Simulation summary

r²SCAN ΔSCF predicts that an In atom (with a share of the trapped electrons; neighbours O at 2.12, 2.23 and 2.30 Å; nearest metal In at 2.99 Å; 3.58 Å from the defect) at an O vacancy holding one H (charge -1; as H on metal; the missing O was bonded to 1 In, 1 Ga and 2 Zn; nearest metals Ga at 1.7 Å, Zn at 2.1 Å, In at 2.5 Å, Zn at 2.9 Å and Zn at 3.5 Å) in amorphous In-Ga-Zn oxide (In:Ga:Zn = 4:2:3) (remark: not checked against measurements; a learned potential made the glass; it may ionize in a larger cell; metals trap two of the electrons, and in HSE06 such forms are almost never as stable as charge +1; without the cell's charged background, about 0.2 eV higher per unit of positive charge) has a core-level In 3d binding-energy shift (relative to its element's mean in the defect-free film) of -0.23 eV.
rev-vdW-DF2 gives a single adatom of Ti on a one-layer-thick MoS2 sheet (remark: the same calculation in r2SCAN+rVV10 missed its lab check on barriers; a lower route may have been missed; the adatom is metastable, as it's lower once it enters or rearranges the surface; it may sink or react before it hops; assumes that the spin changes freely along the path; functionals disagree on its spin) a hopping diffusion barrier in the easiest direction of 0.674 eV.
DFT-LDA predicts that a parallel bilayer of PtSe2 on GaSe sliding from AbbA BcA to AbbA CaB stacking (sites lettered from the bottom, anions in capitals, strained to a common lattice) (remark: not checked against measurements; the LDA lacks long-range dispersion) has an interlayer binding energy (in AbbA CaB stacking) of 11.41 meV/Å².
r²SCAN+rVV10 predicts that one Ag atom on free-standing graphene with a six-atom hole (one ring) whose 6 rim atoms are replaced by O (where it lands) has a Bader charge of Ag of 0.07 e, a Hirshfeld moment of Ag of 0.82 μB, a net spin moment of 1 μB and a shortest Ag-O distance of 3.16 Å.
r2SCAN meta-GGA predicts that the Ti_In-O_i associate in bixbyite indium oxide (minimum-energy configuration at every charge state) (remark: one charge would lose its carrier to a band; not checked against measurements) has a transition level above valence band (+2/+1) of -0.19 eV, a pressure coefficient of the transition level's height above the valence band (+2/+1) of -20 meV/GPa and a pressure coefficient of the transition level's depth below the conduction band (+2/+1) of 54 meV/GPa.
ωB97M-V//r²SCAN+rVV10 gives the etch step *Ga + *OH + HI(g) → *Ga-I + H2O(g) (HI turning OH into H2O) on GaAs(110), with one OH on each top Ga and one H on each top As (periodic surface cell, 1.35 nm² in area) (remark: not checked against measurements; a higher saddle may lie on the way; the saddle covers only a later part of the step; the surface is metastable, as it has a lower form) an activation barrier (from the start of the path) of 0.03 eV, a transition-state energy (relative to the separated reactants) of -0.91 eV and an overall barrier (largest rise from any state to a later one, desorption included) of 0.52 eV.
PBEsol on HSE06 geometries predicts that C on Si's site next to P on Si's site in β-Si3N4 (P63/m) (charge 0, spin 1/2, about C1 symmetry, nucleus: Si with 4 N at 1.73 to 1.77 Å, 3.0 Å from the atom with the most spin) (remark: the isotropic part lacks core polarization) has an isotropic ²⁹Si hyperfine coupling a of -85.2 MHz and an axial ²⁹Si hyperfine coupling b (A∥ = a + 2b) of -4.04 MHz.
ωB97M-V/C-PCM//B3LYP-D4 gives the aqueous cleavage of the In-O bond of [In(OH)3-OSi(OH)3]⁻ (a cluster model of a silicate of In) by acid hydrolysis with H3O⁺ (hydrolytic pathway, 1 M etchant, 3 added explicit waters) (remark: this method missed its lab check; includes the metal's uptake of water; the metal may hold too few waters; forms with a further bridge, which can be much lower, were left out) a Gibbs energy of the reactant complex relative to the separated reactants (25 °C) of -72.1 kJ/mol, a Gibbs energy of the transition state relative to the separated reactants (In-O breaks, 25 °C) of -25.1 kJ/mol and a Gibbs energy of the product complex relative to the separated reactants (25 °C) of -52.0 kJ/mol.
HSE06 on r²SCAN geometries gives a Ga atom (bonded to 6 O; 3.53 Å from the defect) at interstitial H (charge -1; as H on metal; nearest metals Zn at 1.7 Å, Ga at 1.8 Å, In at 2.6 Å, Ga at 3.2 Å and Zn at 3.2 Å) in a-In–Ga–Zn–O with cation ratio In:Ga:Zn = 3:1:2 (remark: such values missed their lab check; a learned potential made the glass; usually not the lowest form at this charge; the sign means little, as η is near 1) a quadrupole coupling C_Q of ⁷¹Ga of 7.3 MHz.
ωB97M(2)//PBE0-D3(BJ) gives the gas-phase reaction Al(CH3CH(CH2)CH3)2(dmap) → Al(CH3NCH2CH(CH3)O)(CH3CH(CH2)CH3)2 + CH3 (dmap: 1-dimethylamino-2-propoxide) (remark: not checked against measurements) a reaction enthalpy at 298 K of 334.1 kJ/mol.
ωB97X-D3(BJ) gives an intermediate of the gas-phase ligand exchange RhCl(CO)2 + AlH(CH3)2 → RhH(CO)2 + Al(CH3)2Cl (singlet, with both the old and the new bonds) a Rh-Cl distance (bond that the reaction breaks) of 2.39 Å, a Rh-Cl Mayer bond order (bond that the reaction breaks) of 0.47, a Al-H distance (bond that the reaction breaks) of 1.78 Å, a Al-H Mayer bond order (bond that the reaction breaks) of 0.37, a Rh-H distance (bond that the reaction forms) of 1.68 Å and a Rh-H Mayer bond order (bond that the reaction forms) of 0.52.
r²SCAN-D4//ωB97X-D3(BJ) predicts that the reactant complex of the gas-phase abstraction Ru(CH2CHCHCH2)(PhEt) + OH → Ru(cyclo[C(CH2CH2)CHCHCHCHCH])(CH2CHCHCH2) + H2O (doublet; PhEt: ethylbenzene) (remark: not checked against measurements) has an enthalpy at 298 K relative to the separated reactants of -147.4 kJ/mol.
r²SCAN+rVV10//rev-vdW-DF2 gives cyclo[CH(SiCl)CHCHCHCH]* → cyclo[CH(Si)CHCHCHCH]* + Cl* on Si-terminated C54-TiSi2(111) (remark: not checked against measurements) a reaction energy (each species adsorbed separately) of 0.17 eV.
RPBE gives V_Cu-mediated Si_Cu diffusion in fcc copper (path: the lowest for long-range travel) (remark: a rival form or path lies close; the same calculation in PBEsol missed its lab check) a migration volume (positive if pressure raises the barrier) of 2.1 Å³, a slope of the migration barrier with tensile biaxial strain in the (111) plane (minimum over orientations) of -34 meV/%, a slope of the migration barrier with tensile biaxial strain in the (111) plane (maximum over orientations) of -10 meV/%, a slope of the migration barrier with tensile strain under uniaxial stress along [100] (minimum over orientations) of -46 meV/% and a slope of the migration barrier with tensile strain under uniaxial stress along [100] (maximum over orientations) of 19 meV/%.
r²SCAN+rVV10 gives the reaction C2H2(g) → C2H2* (addition to dangling bonds; one C atom bonds to the bare site) at a bare Si atom on otherwise H-terminated 4H-SiC(0001) (adjacent Si-H group, surface supercell of 0.98 nm²) a length of the new C-Si bond in the product of 1.88 Å.
r2SCAN meta-GGA predicts that interstitial H in amorphous In-Ga-Zn oxide (In:Ga:Zn = 5:1:6) (charge +1, as a hydroxyl whose O is bonded to Zn at 2.05 Å, In at 2.18 Å, In at 2.22 Å, with the next O 1.52 Å from H) (remark: a learned potential made the glass; this method's wavenumbers just missed their lab check) has a harmonic O-H stretch wavenumber of 2604 cm-1, a O-H bond length of 1.020 Å and a Bader charge of H of 0.60 e.
r²SCAN on HSE06 geometries predicts that interstitial Cd in diamond cubic Si (Fd-3m) (charge +1, spin 1/2, about Td symmetry, nucleus: Si with 4 Si at 2.35 Å, 9.73 Å from the atom with the most spin, mean of 12 alike) (remark: this charge is never the stable one; probably depends on the cell's size) has a net spin on the atom (in its Voronoi cell) of 0.005 electrons.
r2SCAN meta-GGA gives an O atom (bonded to 2 In and 1 Ga; to 2 In and 2 Ga without the defect; 3.50 Å from the defect) at an O vacancy (charge +2; the missing O was bonded to 3 In; nearest metals In at 2.2 Å, In at 2.2 Å, In at 2.7 Å, In at 3.4 Å and In at 3.6 Å) in a-In–Ga–Zn–O with cation ratio In:Ga:Zn = 3:1:1 (remark: such values missed their lab check; a learned potential made the glass; includes a lasting rearrangement of the glass) a quadrupole coupling C_Q of ¹⁷O of 4.75 MHz and a field-gradient asymmetry η of 0.59.
PBEsol on r²SCAN geometries gives Mn migration by the vacancy mechanism in TiC (Fm-3m) (on C's site, paired with a vacancy of C) (remark: not checked against measurements) a solute-vacancy binding energy (positive if they attract) of 0.10 eV.
r²SCAN with HSE06 band edges gives an Y_Sc center in cubic scandium oxide (#206) (substituting at Wyckoff site 24d with 6 O around it at a mean 2.12 Å, best-case growth environment for doping, Y and Sc chemical potentials -0.06 and -0.01 eV versus their elemental reservoirs) (remark: not checked against measurements) a formation energy with Fermi level at valence band top (charge 0) of 0.38 eV and a formation energy with Fermi level in mid gap of 0.38 eV.
a collision-limit estimate on ωB97M(2)//PBE0-D3(BJ) gives the gas-phase reaction MoCl(OiPr)4 → Mo(OiPr)4 + Cl (remark: not checked against measurements; a ground state's spin is unsure) a log10 of an upper bound on the high-pressure rate constant in s⁻¹ (200 °C) of -20.5, a log10 of an upper bound on the high-pressure rate constant in s⁻¹ (300 °C) of -14.0 and a log10 of an upper bound on the high-pressure rate constant in s⁻¹ (400 °C) of -9.3.
r²SCAN+rVV10 gives a freestanding ZrO2 membrane with (011) faces and 8 cation layers, derived from the monoclinic P21/c polymorph (2 O removed per 38 Å² of each surface, with 2 F added in place of each) (remark: not checked against measurements) a mean bond length of O bound to 3 cations (at the surface) of 2.09 Å and a mean Bader charge of O bound to 3 cations (at the surface) of -1.31 e.
harmonic transition-state theory on optB88-vdW//rev-vdW-DF2 gives the reaction Al(CH3)3* + RhF6* → Al(CH3)3F* + RhF5* on the Al/Rh-terminated RhAl(110) surface (remark: the same calculation in rev-vdW-DF2 missed its lab check on barriers; further bonds break past the saddle) a log10 of the backward rate constant in s⁻¹ (300 °C, per site at unit coverages) of -20.5.
LAK on r²SCAN geometries gives a Ga atom (bonded to 4 O; 3.66 Å from the defect) at interstitial H (charge -1; as H on metal; nearest metals Zn at 1.7 Å, Ga at 1.7 Å, Zn at 2.3 Å, Zn at 2.7 Å and Ga at 3.1 Å) in a-In–Ga–Zn–O with cation ratio In:Ga:Zn = 4:1:1 (remark: such values missed their lab check; a learned potential made the glass; usually not the lowest form at this charge) a quadrupole coupling C_Q of ⁷¹Ga of -25.0 MHz.
scalar-relativistic ωB97M-V gives an isolated neutral N–Sn atom pair (lowest state found, referenced to the free atoms) (remark: not checked against measurements) an interaction energy (1 Å apart) of 57.92 eV, an interaction energy (1.1 Å apart) of 35.61 eV, an interaction energy (1.2 Å apart) of 20.83 eV, an interaction energy (1.3 Å apart) of 11.18 eV, an interaction energy (1.4 Å apart) of 5.045 eV and an interaction energy (1.5 Å apart) of 1.299 eV.
LAK gives Cl-for-O substitution in a monoclinic HfO2(010) stack with W(110) electrodes on both sides (1.9 Å from the outermost atomic plane of the electrode at interface 1, coordinated by 1 Hf and 2 W, 9.4×10¹³ cm⁻²) (remark: one site in one model; includes another atom's leaving its site) a number of Bader electrons that the electrode gains from the defect of 0.31 and a Bader charge of the Cl atom of -0.81 e.
scalar-relativistic r²SCAN gives an isolated neutral Rh–Bi atom pair (lowest state found, referenced to the free atoms) (remark: not checked against measurements) an interaction energy (0.4 Å apart) of 8315.8 eV, an interaction energy (0.45 Å apart) of 5815.5 eV, an interaction energy (0.5 Å apart) of 4200.7 eV, an interaction energy (0.6 Å apart) of 2350.8 eV, an interaction energy (0.7 Å apart) of 1364.4 eV and an interaction energy (0.8 Å apart) of 809.8 eV.
r2SCAN meta-GGA predicts that Ir (iridium) (#225) (stretched along [111] with all other stress components relaxed to a constant 4 GPa hydrostatic pressure, stress and strain in excess of their hydrostatic values) has a true tensile stress (at 1% tensile strain) of 6.75 GPa, a true tensile stress (at 2.5% tensile strain) of 15.9 GPa, a true tensile stress (at 5% tensile strain) of 28.9 GPa and a true tensile stress (at 7.5% tensile strain) of 39.2 GPa.
HSE06-D3(BJ)//r²SCAN+rVV10 with a CCSD(T) cluster correction predicts that the etch step (*O)SiF3 + CF2(g) → SiF3-CF2-*O (CF2 inserting into the Si-O back bond; once the site has reacted with 1 HF) on amorphous SiO2 with an areal fluorine density of 4.1 atoms/nm² (at a site with one Si that starts bonded to F at 1.56, F at 1.57, F at 1.57 and O at 1.61 Å, whose 1.61 Å bond breaks, 1.45 nm² cell) (remark: not checked against measurements; one patch of a glass that a learned potential made; one site of one small amorphous model; the surface is metastable, as it has a lower form) has an adsorption energy before reaction (negative if bound) of -0.16 eV and a reaction energy (from the separated reactants to the product) of -0.64 eV.
r²SCAN+rVV10 gives the reaction MoO2Cl* → MoO2* + Cl* (further dissociation; following MoO2Cl2 → MoO2Cl* + Cl*; the grafted Mo is bonded to two O of the surface) on bare anatase TiO2(101) (1.16 nm² cell) (remark: not checked against measurements) a reaction energy of 0.00 eV and a reaction energy (to the product, at the best site found) of -0.21 eV.
LAK on r²SCAN geometries gives an In atom (bonded to 4 O; to 5 O without the defect; 3.11 Å from the defect) at an O vacancy holding one H (charge +1; as H on metal; the missing O was bonded to 2 In, 1 Ga and 1 Zn; nearest metals Ga at 1.9 Å, Zn at 2.5 Å, In at 2.7 Å, In at 3.1 Å and In at 3.6 Å) in amorphous In-Ga-Zn oxide (In:Ga:Zn = 3:2:1) (remark: such values missed their lab check, which had only other elements; a learned potential made the glass; the sign means little, as η is near 1) a quadrupole coupling C_Q of ¹¹⁵In of 195 MHz.
PBE0-D3(BJ)//ωB97X-D3(BJ) predicts that the gas-phase dissociative ionization e⁻ + SnCl2(NH2) → SnCl2 + NH2⁺ + 2 e⁻ (remark: not checked against measurements) has a thermochemical threshold energy at 0 K of 12.37 eV.